First-principles data

formula, method, remark, result
"Al2O3–crystalline Hf3TiN4 interface, with 4.5 interfacial O atoms per nm²", r2SCAN with HSE06 band edges, a learned potential made the glass; doubtful, Schottky barrier to the valence band 3.844 eV
SnTiO4 gate dielectric on 4H-SiC, r2SCAN with hybrid band edges, a learned potential made the glass, ΔEv (barrier for holes) 2.001 eV